Computed values

Si_Ge (next to 4 Ge and 4 Zr) in AuZrGe2 [P4/nmm, #129] (1 in every 16 substituted) was studied in DFT (PBEsol), where its density of states within about 0.4 eV of the Fermi level equals 0.438 states/eV per atom.
Within hybrid DFT (HSE06), ScAl3As4S16 [I-4] is found to have a hole mass (harmonic mean over directions) of 1.745 m_e.